First-principles data

| crystal | symmetry | case | functional | a [angstrom] | c-axis length [angstrom] | average distance from the dopant site to its 12 nearest neighbors [angstrom] | change in cell volume per atom [%] |
|---|---|---|---|---|---|---|---|
| W3Mo3RuIr | R3, no. 146 | Cu-on-Ir substitution, substitution level 1/4 | r²SCAN | 7.023 | 8.593 | 2.737 | -0.542 |